formula & space group & functional & bulk modulus B0 [GPa] & experiment \\
\hline
monoclinic Y5Ga2Pb13 & Pm & r²SCAN & 54 & - \\
tetragonal RbBaSnNbO6 & P4/nmm & r²SCAN & 169 & - \\
hexagonal tungstia & P63/mcm & r²SCAN & 144 & WO3 (P21/c): bulk modulus 27 GPa \\
tetragonal MgBeSe2 & I-42d & r²SCAN & 63 & - \\
triclinic PbLaSn2SiP3S12 & P1 & r²SCAN & 26 & - \\
triclinic HgSnF6 & P-1 & r²SCAN & 51 & - \\
orthorhombic Ta3MoTc3 & Cmmm & r²SCAN & 272 & - \\
monoclinic Na2AgCu3O6 & C2/m & r2SCAN+U & 77 & - \\